When the foordite tin niobate (100)/rhombohedral lanthanum aluminate (0001) interface is calculated with r2SCAN+rVV10, the work of separation is 1.04 J/m², the shortest distance across is 2.15 Å and the interface dipole is 0.308 eV.

When the (001) surface of ZnGa2GeP4 (space group P-42m) is calculated with r2SCAN (remark: may be polar), the surface energy is 1.08 J/m².

When a cubic strontium fluoride (110)/orthorhombic potassium trisulfide (100) junction, lattice match 2 is calculated with r2SCAN+rVV10 with HSE06 band edges, the valence offset (film less substrate) is -4.29 eV and the conduction offset (film less substrate) is 2.41 eV.

We ran r2SCAN+rVV10 on the tetragonal zinc fluoride (110)/cubic copper(I) iodide (110) interface and found that its work of separation is 0.217 J/m², its shortest distance across is 2.44 Å and its interface dipole is 0.195 eV.

When tetragonal Pt3Ge(112) deposited on monoclinic lead sesquioxide (100) is calculated with r2SCAN+rVV10 with HSE06 band edges (remark: this method failed a lab check: a barrier's change between two metals on one substrate), the electron barrier is 0.423 eV and the hole barrier is 1.56 eV.

We ran r2SCAN+rVV10 with HSE06 band edges on hexagonal hafnium(10-10) deposited on trirutile zinc antimonate (101) (remark: this method failed a lab check: a barrier's change between two metals on one substrate) and found that its electron barrier is -0.390 eV and its hole barrier is 3.20 eV.

We ran r2SCAN+rVV10 on the bcc molybdenum(100)/rhombohedral barium hexafluoronickelate(IV) (10-10) interface (remark: this method failed a lab check: work of separation) and found that its work of separation is 3.12 J/m².

When an In0.5Al0.3125Ga0.1875As/GaAsSb (Sb content 93.75%) heterostructure on a (001) InP substrate is calculated with HSE06 + spin-orbit coupling, the electron barrier from the first layer into the second is 0.568 eV, the hole barrier from the first layer into the second is -0.994 eV, the computed first layer's gap is 1.11 eV and the computed second layer's gap is 0.688 eV.

We ran HSE06 + spin-orbit coupling on AlN/Al0.375Ga0.625N on GaN(0001) (remark: this method failed a lab check: barrier for holes) and found that its hole barrier from the first layer into the second is -0.255 eV.

We ran r2SCAN on cubic Zr6Al2O (space group Fm-3m) and found that its magnetic moment is 0.00 μB per atom.

When Hf5ZrTi3 (space group P63/mcm) is calculated with r2SCAN, the density is 10.02 g/cm³, the energy above competing phases is 38 meV/atom, the cohesive energy is 5.70 eV/atom and the states at Fermi level is 0.75 per eV per atom.

When trigonal HgTe (space group P3_221) is calculated with r2SCAN+rVV10, the magnetic moment is 0.00 μB per atom.